Calculated properties

monoclinic Rh1 V1 [P2/m], (001) in-plane biaxial strain of +2%, no out-of-plane cell relaxation; r2SCAN+SOC; density of states within about 0.2 eV of the Fermi level: 0.736 states/eV per atom; energy relative to the unstrained cell: 18.18 meV/atom; mean in-plane stress, positive in tension: 10.27 GPa